| Formula | Symmetry | System | Method | Result |
|---|---|---|---|---|
| LuHf₂N₂ | R3̄m | - | PBEsol | theoretical bandgap 0.0 eV |
| La2CCl2 | P-3m1 | - | PBE | density 4.15 g/cm3; signed distance to the hull of all other phases (positive above) 138 meV per atom; cohesive energy 5.24 eV per atom |
| RbNbF₆ (rubidium hexafluoroniobate(V)) | Fm3̄m | - | PBE | magnetization M 0.0 μB/atom |
| CaNiC₂ | P4₁ | - | PBE | theoretical bandgap 0.2 eV |
| LiB₃ | P4/mbm | - | PBE | shear modulus 84 GPa; Young's modulus E 201 GPa |
| CoRuBr₆ | C2 | - | r2SCAN+U+rVV10 | formation energy per atom -0.5 eV per atom |
| Sr₃CoO₅ | P3̄ | - | r2SCAN+U | formation energy per atom -2.4 eV per atom |
| BeCN2 | Cmc21 | no spin | r2SCAN | formation energy per atom -0.6 eV per atom |
| LuI₃ (lutetium triiodide) | R3̄ | - | PBE | magnetization M 0.0 μB/atom |
| KBaZn₂As₂ | P6₃/mmc | - | r2SCAN | shear modulus 28 GPa; Young's modulus E 67 GPa |
| CoBeB | Cmcm | - | r2SCAN | largest atomic magnetic moment 0.43 μ_B; Fermi-level spin polarization magnitude 0.0 % |
| BiRhSe | P2₁3 | - | r2SCAN+rVV10 | shear modulus 64 GPa; Young's modulus E 163 GPa |